compound; system; theory; remark; NQCC C_Q for ¹⁷O [MHz]
InGaZnO₄ (amorphous); O atom (bonded to 1 In and 3 Zn at 1.97 to 2.09 Å), defect-free, quenched sample 1; r²SCAN with semicore states; "such values missed their lab check; a learned potential made the glass; the sign means little, as η is near 1"; -2.14